DFT results

[r2SCAN+rVV10] SiO2(101) (α-cristobalite, 4.9 single silanols/nm²), reaction La-O-H* + SiH3(NiPr2) → La-O-SiH3* + HNiPr2 (next cycle's ligand exchange; following O-H* + LaCp3 → O-La(C5H5)2* + CpH and then O-La(C5H5)2* + H2O → O-La(C5H5)(OH)* + CpH and then O-La(C5H5)(OH)* + H2O → O-La(OH)2* + CpH; the grafted La is bonded to two O and two OH of the surface), 1.63 nm² cell (remark: the reference surface relaxed to a lower form; the starting fragment isn't quite the equation's): highest occupied level of the slab (before the step, relative to vacuum) = -7.19 eV, lowest unoccupied level of the slab (before the step, relative to vacuum) = -1.41 eV, highest occupied level of the slab (after the step, with any gaseous product gone, relative to vacuum) = -7.40 eV, lowest unoccupied level of the slab (after the step, with any gaseous product gone, relative to vacuum) = -1.62 eV
[LAK on r2SCAN geometries] amorphous In-Ga mixed oxide with a molar In-to-Ga ratio of 2:1, O atom (bonded to 3 In and 1 Ga; 3.93 Å from the defect) at an O vacancy (charge 0; the missing O was bonded to 2 In and 1 Ga; nearest metals In at 1.7 Å, In at 1.9 Å, Ga at 2.0 Å, In at 3.6 Å and In at 3.8 Å) (remark: such values missed their lab check; a learned potential made the glass): quadrupole coupling C_Q of ¹⁷O = 1.99 MHz